Computed values

r²SCAN on HSE06 geometries predicts that C on Si's site next to O on N's site in beta-Si3N4 [P63/m] (charge -2, spin 1/2, on the N site with 3 Si at a mean 1.74 Å, about C1 symmetry, nucleus: N with 1 C at 1.46 Å and 2 Si at 1.74 Å, 1.46 Å from the atom with the most spin) has a ¹⁴N quadrupole coupling constant e²qQ/h of -3.07 MHz and a Voronoi spin population of the atom of 0.072 electrons.